According to r2SCAN meta-GGA, Ta4GeSiC2 in P-6m2 has a ⟨q_Bader⟩(Ta) of 1.48 e, a ⟨q_Bader⟩(Ge) of -0.99 e, a ⟨q_Bader⟩(Si) of -0.98 e and a ⟨q_Bader⟩(C) of -1.99 e.
At the r2SCAN+rVV10 level, C5H3NOS in P21/c shows a m*_DOS (electrons) of 12 m_0, an electron effective density of states (Nc) at 300 K of 9.9e+20 cm^-3, an energy separation between the two lowest conduction bands of 0.00 eV, a mh of 9.9 m_0, a mh* (DOS) of 10 m_0 and an effective valence band density of states (300 K) of 8.4e+20 cm^-3.